First-principles data

β-trisilicon tetranitride (P6_3/m), nitrogen-site vacancy next to hydrogen at an interstitial site, charge +1, spin 1/2, on the N site with 3 Si at a mean 1.73 Å, about Cs symmetry, nucleus: N with 3 Si at 1.71 to 1.74 Å, 3.8 Å from the atom with the most spin, mean of 2 alike
functional: PBEsol on HSE06 geometries
remark: this charge is never the stable one
isotropic ¹⁴N hyperfine coupling a: 7.63 MHz
axial ¹⁴N hyperfine coupling b (A∥ = a + 2b): 1.34 MHz
quadrupole coupling eQVzz/h of ¹⁴N: -2.05 MHz
net spin on the atom (in its Voronoi cell): 0.025 electrons